With r2SCAN ΔSCF on r2SCAN+rVV10 geometries, we obtain for an O atom (bonded to H and C, and to Si of the surface; donating an H bond to N) of intact adsorbed EtOH on amorphous Si3N4 terminated with 4.3 F and 4.3 NH per nm² (coverage 0.86 per nm²) (remark: not checked against measurements; one small patch, and a learned potential made the glass; the surface is metastable, as it has a lower form) an O 1s core-level shift relative to O bonded to H and C in gaseous EtOH of -0.07 eV, an initial-state part of the O 1s shift (relative to O bonded to H and C in gaseous EtOH) of 1.99 eV and a final-state (screening) part of the O 1s shift (relative to O bonded to H and C in gaseous EtOH) of -2.06 eV.

Calculations on a Zn atom (neighbours O at 1.94, 2.02, 2.03 and 2.15 Å; nearest metal Zn at 2.84 Å; 2.38 Å from the defect) at interstitial H (charge +1; as a hydroxyl; nearest metals Zn at 2.2 Å, Zn at 2.4 Å, Zn at 2.6 Å, Zn at 2.7 Å and In at 2.8 Å) in amorphous In-Zn oxide (In:Zn = 1:5) with HSE06 on r2SCAN geometries (remark: such values missed their lab check; a learned potential made the glass) yield a ⁶⁷Zn quadrupolar coupling constant C_Q of 19.1 MHz and an asymmetry η_Q of the quadrupole coupling tensor of 0.45.

With harmonic transition-state theory on r2SCAN+rVV10//rev-vdW-DF2, we obtain for the reaction Co(iPr-amd)2* → Co(CH3CH(CH3)NC(CH3)NC(CH3)CH3)(iPr-amd)* + H* on Co/Si-terminated CoSi(100) precovered with 2.6 CH3 per nm² (1.56 nm² cell, iPr-amd: N,N'-diisopropylacetamidinate) (remark: the same calculation in rev-vdW-DF2 missed its lab check on clean surfaces' barriers; the barrier may be far too high, as the path may not begin at the reactant's lowest pose; the energy of spin polarization is rev-vdW-DF2's; the slab's lower magnetic state isn't used; may be too fast, as any rise to the separated fragments isn't counted; may be bound too weakly, as this method favours another spin) a decadic logarithm of the reactive sticking coefficient at 300 °C in the absence of blocking by the layer of 0.0.

With r2SCAN+rVV10, we obtain for the band of the antisymmetric N-H stretch of weakly hydrogen-bonded NH2 bonded to Ga (2 modes per cell) at the reacting site before the step N-H* + SiMe3(NMe2) → N-SiMe3* + HNMe2 on GaN(10-10), with one NH2 on each top Ga and one H on each top N (1.0 nm² cell) (remark: not checked against measurements) an IR intensity per cell with the field normal to the surface of 0.1 km/mol.